Simulation summary

With HSE06, we obtain for trigonal PtPdSr2O6 (#149) (remark: doubtful: it includes the strain energy of another functional's geometry) an E_mix (ref. SrPdO3 and SrPtO3, both P6322) of -1.490 meV/atom.